DFT results

Crystal & Space group & System & Functional & Result \\
\hline
PtBiTe (platinum bismuth telluride) & P2$_1$3 & - & r²SCAN & density of electronic states g(E) within roughly 0.4 eV on either side of the Fermi level 0.434 states/eV per atom \\
Hf$_5$ZrN$_6$ (hafnium zirconium nitride) & C2/m & $\mathrm{Se_{N}}$ (next to 5 Hf and 1 Zr), doped with 8.33% selenium & GGA-PBEsol & density of electronic states g(E) within roughly 0.4 eV on either side of the Fermi level 0.303 states/eV per atom \\
Y-Ga compound YGa$_2$ & P6/mmm & - & r²SCAN & density of electronic states g(E) within roughly 0.4 eV on either side of the Fermi level 0.407 states/eV per atom \\
FeIn$_2$S$_4$ (iron indium sulfide) & I4$_1$/amd & $\mathrm{P_{S}}$, site fraction 1/16 & LDA & density of electronic states g(E) within roughly 0.4 eV on either side of the Fermi level 0.452 states/eV per atom; spin polarization P close to the Fermi level -54.10 %; total spin magnetic moment of the cell 16.32 μ_B; highest spin moment of any atom 3.204 μ_B \\
W$_3$GeSi$_5$ & Fmm2 & $\mathrm{As_{Si}}$ (next to 3 Ge, 2 Si and 5 W), site fraction 1/15 & r²SCAN & density of electronic states g(E) within roughly 0.4 eV on either side of the Fermi level 0.150 states/eV per atom \\
Si$_3$C$_2$Ge & P3m1 & $\mathrm{Sb_{Ge}}$, site fraction 1/4 & GGA-PBEsol & density of electronic states g(E) within roughly 0.4 eV on either side of the Fermi level 0.215 states/eV per atom \\
Ti-Mo-Al compound TiMoAl$_6$ & C2/m & neutral $\mathrm{Mo_{Al}}$ (next to 8 Al, 1 Mo and 3 Ti), 24-atom supercell & LDA & density of electronic states g(E) within roughly 0.4 eV on either side of the Fermi level 0.467 states/eV per atom \\
MnFe3 & P4/mmm & - & GGA-PBEsol & density of electronic states g(E) within roughly 0.4 eV on either side of the Fermi level 1.182 states/eV per atom; spin polarization P close to the Fermi level 46.35 %; highest spin moment of any atom 2.053 μ_B \\